First-principles data

* GaRbCl$_{3}$ (space group P2$_{1}$/c, #14): r²SCAN+rVV10 mean Bader charge on rubidium atoms 0.88 e, mean Bader charge on gallium atoms 1.12 e, mean Bader charge on chlorine atoms -0.67 e
* Na2Ti2Si2O9 (space group Pbcn): r2SCAN mean Bader charge on sodium atoms 0.89 e, mean Bader charge on titanium atoms 2.36 e, mean Bader charge on silicon atoms 3.33 e, mean Bader charge on oxygen atoms -1.46 e
* Rb3Pr2NdO6 (space group C2/m): r2SCAN mean Bader charge on rubidium atoms 0.80 e, mean Bader charge on praseodymium atoms 2.12 e, mean Bader charge on neodymium atoms 2.11 e, mean Bader charge on oxygen atoms -1.46 e
* Ca3Al3NbSi2O14 (space group P321): r2SCAN mean Bader charge on calcium atoms 1.66 e, mean Bader charge on aluminum atoms 2.57 e, mean Bader charge on niobium atoms 2.91 e, mean Bader charge on silicon atoms 3.31 e, mean Bader charge on oxygen atoms -1.59 e
* Os$_{2}$KCs$_{3}$O$_{8}$ (space group P$\bar{3}$m1, #164): r2SCAN mean Bader charge on cesium atoms 0.88 e, mean Bader charge on potassium atoms 0.88 e, mean Bader charge on osmium atoms 2.29 e, mean Bader charge on oxygen atoms -1.01 e
* NiZr$_{3}$Si$_{2}$ (space group Pnma, #62): r2SCAN mean Bader charge on zirconium atoms 1.40 e, mean Bader charge on nickel atoms -1.20 e, mean Bader charge on silicon atoms -1.50 e
* RhYSb (space group P$\bar{6}$2m, #189): r2SCAN mean Bader charge on yttrium atoms 1.70 e, mean Bader charge on rhodium atoms -1.24 e, mean Bader charge on antimony atoms -0.46 e
* Rh$_{3}$V$_{13}$ (space group Amm2, #38): r2SCAN mean Bader charge on vanadium atoms 0.32 e, mean Bader charge on rhodium atoms -1.41 e
* CoTi3V2(PO4)6 (space group P1): r²SCAN+U mean Bader charge on cobalt atoms 1.53 e, mean Bader charge on titanium atoms 2.47 e, mean Bader charge on vanadium atoms 1.66 e, mean Bader charge on phosphorus atoms 3.90 e, mean Bader charge on oxygen atoms -1.49 e
* MoSCl (space group F$\bar{4}$3m, #216): r2SCAN mean Bader charge on molybdenum atoms 1.28 e, mean Bader charge on sulfur atoms -0.67 e, mean Bader charge on chlorine atoms -0.61 e
* RuNiYGe$_{2}$ (space group I$\bar{4}$m2, #119): r2SCAN mean Bader charge on yttrium atoms 1.74 e, mean Bader charge on nickel atoms -0.25 e, mean Bader charge on ruthenium atoms -0.66 e, mean Bader charge on germanium atoms -0.42 e
* GaMg$_{3}$Ca$_{2}$ (space group Cm, #8): r2SCAN mean Bader charge on calcium atoms 1.30 e, mean Bader charge on magnesium atoms 0.06 e, mean Bader charge on gallium atoms -2.77 e
* CrFe4Ga (space group Imma): r2SCAN mean Bader charge on chromium atoms 0.49 e, mean Bader charge on iron atoms -0.09 e, mean Bader charge on gallium atoms -0.12 e
* CH$_{5}$ClN$_{6}$ (space group P2$_{1}$/c, #14): r²SCAN+rVV10 mean Bader charge on carbon atoms 1.62 e, mean Bader charge on hydrogen atoms 0.52 e, mean Bader charge on nitrogen atoms -0.58 e, mean Bader charge on chlorine atoms -0.75 e
* PdRh$_{6}$V (space group P4/mmm, #123): r2SCAN mean Bader charge on vanadium atoms 1.31 e, mean Bader charge on rhodium atoms -0.20 e, mean Bader charge on palladium atoms -0.09 e
* Al$_{15}$AuPt$_{4}$La$_{5}$ (space group I4mm, #107): r2SCAN mean Bader charge on lanthanum atoms 1.48 e, mean Bader charge on platinum atoms -3.52 e, mean Bader charge on gold atoms -3.05 e, mean Bader charge on aluminum atoms 0.65 e
* Ba2OF2 (space group Ibam): r2SCAN mean Bader charge on barium atoms 1.59 e, mean Bader charge on oxygen atoms -1.43 e, mean Bader charge on fluorine atoms -0.87 e
* EuRbSiS$_{4}$ (space group P2$_{1}$2$_{1}$2$_{1}$, #19): r²SCAN+rVV10 mean Bader charge on rubidium atoms 0.85 e, mean Bader charge on europium atoms 1.79 e, mean Bader charge on silicon atoms 2.71 e, mean Bader charge on sulfur atoms -1.34 e
* Bi$_{2}$NaSbO$_{6}$ (space group R3, #146): r2SCAN mean Bader charge on sodium atoms 0.88 e, mean Bader charge on bismuth atoms 1.94 e, mean Bader charge on antimony atoms 2.99 e, mean Bader charge on oxygen atoms -1.29 e
* Li$_{6}$H$_{5}$F (space group C2/m, #12): r2SCAN mean Bader charge on lithium atoms 0.88 e, mean Bader charge on hydrogen atoms -0.86 e, mean Bader charge on fluorine atoms -0.96 e
* Hf2CrIn (space group P4/mmm): r2SCAN mean Bader charge on hafnium atoms 0.89 e, mean Bader charge on chromium atoms -0.82 e, mean Bader charge on indium atoms -0.96 e
* IrNiO$_{4}$ (space group P2/c, #13): r²SCAN+U mean Bader charge on nickel atoms 1.44 e, mean Bader charge on iridium atoms 2.23 e, mean Bader charge on oxygen atoms -0.92 e
* kapellasite (Cu$_{3}$ZnO$_{6}$H$_{6}$Cl$_{2}$): r²SCAN+U+rVV10 mean Bader charge on copper atoms 1.23 e, mean Bader charge on zinc atoms 1.43 e, mean Bader charge on oxygen atoms -1.21 e, mean Bader charge on hydrogen atoms 0.60 e, mean Bader charge on chlorine atoms -0.74 e
* ScZr7 (space group Fm-3m): r2SCAN mean Bader charge on scandium atoms 1.14 e, mean Bader charge on zirconium atoms -0.16 e
* Ga$_{3}$Pt$_{12}$W (space group P4/mmm, #123): r2SCAN mean Bader charge on tungsten atoms 1.46 e, mean Bader charge on platinum atoms -0.36 e, mean Bader charge on gallium atoms 0.96 e
* β-tellurium trioxide: r2SCAN mean Bader charge on tellurium atoms 3.56 e, mean Bader charge on oxygen atoms -1.19 e
* Al$_{6}$Ag$_{6}$Ca (space group Immm, #71): r2SCAN mean Bader charge on calcium atoms 1.38 e, mean Bader charge on silver atoms -0.89 e, mean Bader charge on aluminum atoms 0.66 e
* AgYBaSe$_{3}$ (space group Cmcm, #63): r²SCAN+rVV10 mean Bader charge on silver atoms 0.12 e, mean Bader charge on barium atoms 1.46 e, mean Bader charge on yttrium atoms 1.96 e, mean Bader charge on selenium atoms -1.18 e
* Ga$_{2}$Au$_{2}$Cu$_{5}$ (space group P$\bar{1}$, #2): r2SCAN mean Bader charge on copper atoms 0.05 e, mean Bader charge on gold atoms -0.51 e, mean Bader charge on gallium atoms 0.39 e
* Ga$_{4}$ZnAu (space group P222, #16): r2SCAN mean Bader charge on gold atoms -0.92 e, mean Bader charge on zinc atoms 0.14 e, mean Bader charge on gallium atoms 0.19 e
* TlSbP$_{2}$Se$_{6}$ (space group P2$_{1}$, #4): r²SCAN+rVV10 mean Bader charge on thallium atoms 0.61 e, mean Bader charge on antimony atoms 1.05 e, mean Bader charge on phosphorus atoms 0.41 e, mean Bader charge on selenium atoms -0.41 e
* C$_{2}$H$_{12}$Br$_{4}$HgN$_{6}$ (space group C2/c, #15): r²SCAN+rVV10 mean Bader charge on mercury atoms 0.68 e, mean Bader charge on carbon atoms 1.86 e, mean Bader charge on nitrogen atoms -1.31 e, mean Bader charge on hydrogen atoms 0.47 e, mean Bader charge on bromine atoms -0.56 e